compound  space group  system  method  result
BaPd2Ga  P6_3/mmc, #194  (10-10) facet, thickness t = 7.6 Å  HSEsol  electron work function 3.08 eV
InSbSe3  -  neutral Se vacancy (next to 1 In and 2 Sb) in a sheet, 20-atom cell  HSE06  CBM depth below vacuum 4.64 eV
ZrRuFeSn  F-43m, #216  (110) facet, thickness t = 8.9 Å  r2SCAN  electron work function 4.15 eV
HgZn3STe3  P3m1, #156  (11-20) facet, thickness t = 4.2 Å  PBEsol  CBM depth below vacuum 3.22 eV